Calculated properties

The etch step (*O)3SiF + Cl2(g) → (*O)2SiClF + *OCl (Cl2 breaking the Si-O back bond) on α-quartz SiO2(10-10) with 7.6 vicinal silanols per nm² (cell area 1.31 nm²) was studied in r2SCAN+rVV10 (remark: this method missed its lab check on barriers; a lower path may exist; the reference surface relaxed to a lower form), where its energy barrier from the adsorbed reactants to the transition state equals 3.73 eV, its energy of the transition state with respect to the infinitely separated reactants equals 3.36 eV, its reverse barrier height equals 1.03 eV and its overall activation energy (maximum energy increase from any state to any subsequent state) equals 3.73 eV.

Within rev-vdW-DF2//r2SCAN+rVV10, the etch step (*Ge)(*GeF)2GeF + HF(g) → (*GeF)2GeF2 + *GeH (HF breaking the Ge-Ge back bond) on Ge(110), with one F on each top Ge atom (1.36 nm² cell) (remark: r2SCAN+rVV10 missed its lab check on barriers) is found to have an energy barrier from the adsorbed reactants to the transition state of 0.99 eV, an energy of the transition state with respect to the infinitely separated reactants of 0.69 eV, a reverse barrier height of 0.71 eV and an overall activation energy (maximum energy increase from any state to any subsequent state) of 0.99 eV.